germanium, (111) facet, 13.3-Å-thick slab passivated with hydrogen by PET-OMAD-S (machine-learned potential) => surface energy relative to the bulk and H2 molecules 0.279 J/m²
Sc$_2$GaAlN$_4$ (P3m1), neutral N monovacancy (V$_{N}$) (next to 1 Al and 3 Sc), 32-site supercell by GGA-PBEsol => calculated widest gap near the Fermi level 1.266 eV, calculated gap between filled and empty levels 0.000 eV
GaAl$_2$As$_3$, (010) slab, approximately 12 Å thick, {110} in cubic notation, with antimony replacing the outermost arsenic by GGA-PBE => mean distance to the nearest neighbour 2.492 Å, height between the outermost atoms 11.21 Å, distance from a replaced site to the nearest atom of the rest of the film 2.611 Å
Ga4Te2SeS, sheet by r²SCAN => energy of formation -0.55 eV/atom